Calculated properties

hexagonal Fe3VTa2 [P63/mmc] was studied in PBEsol+DMFT, where its largest lasting moment of a d shell in the paramagnet equals 0.447 μB, its largest instantaneous moment of a d shell equals 1.828 μB and its mass enhancement of the quasiparticles equals 1.392.
Within LDA, the full-Heusler GaNi2Nb (110) surface (film 8.4 angstroms in thickness) (remark: doubtful: it includes the strain energy of another functional's geometry) is found to have a surface energy of 2.21 J/m².
the cubic PtRuP (110) surface [F-43m] (film 15.7 angstroms in thickness) was studied in PBEsol (remark: doubtful), where its density of states within about 0.2 eV of the Fermi level equals 0.511 states/eV per atom.
the monoclinic Sc5SeS5 (100) surface [C2/m] (film 10.9 angstroms in thickness) was studied in v2-sregTM, where its density of states within about 0.2 eV of the Fermi level equals 0.469 states/eV per atom.
the cubic RhNbSb (110) surface [F-43m] (film 4.3 angstroms in thickness) was studied in MACE-MPA-0 (machine-learned potential), where its surface energy equals 1.23 J/m².
Within PBEsol+DMFT, tetragonal Ti5Se4 [I4/m] is found to have a calculated band gap of 0.00 eV.
the rhombohedral CuRhIrBa (11-20) surface [R3m] (film 8.7 angstroms in thickness) was studied in r2SCAN (remark: doubtful), where its work function equals 3.43 eV.
Within r2SCAN, the rhombohedral Al4AgCo2Ir (11-20) surface [R-3m] (film 6.3 angstroms in thickness) is found to have a mean distance to the nearest neighbour of 2.499 Å, a distance between the film's outermost nuclei of 4.536 Å and a shortest distance between two atoms of 2.434 Å.
Within vdW-DF2, Pt substituting for Pd (site 1 of 5) in NbPd14Ag [P4/mmm] (1 in 28) (remark: doubtful: it includes the strain energy of another functional's geometry) is found to have a substitution energy of -0.04 eV.
Within HISS, the tetragonal Pt2Co (100) surface [I4/mmm] (film 4.0 angstroms in thickness) is found to have a calculated band gap of 0.00 eV.
Within r2SCAN, monoclinic Zn3Cd3S2Se4 [Pm] is found to have a formation energy of -0.80 eV per atom.
triclinic HgMnC4N4Se4 [P1] was studied in r2SCAN, where its largest spin moment on one atom equals 4.118 μB.